Simulation summary

compound  space group  case  functional  remark  ⁸⁹Y Fermi contact coupling a$_{iso}$ [MHz]  anisotropic ⁸⁹Y hyperfine parameter b (A∥ = a + 2b) [MHz]
cubic yttria  Ia$\bar{3}$  interstitial hydrogen adjacent to interstitial hydrogen, charge -1, spin 1/2, about C3 symmetry, nucleus: Y with 6 O at 2.29 Å and 1 H at 2.49 Å, 2.49 Å from the atom with the most spin  DD-PBE0 on HSE06 geometries  this charge is never the stable one; the isotropic part lacks core polarization  6.79  -0.50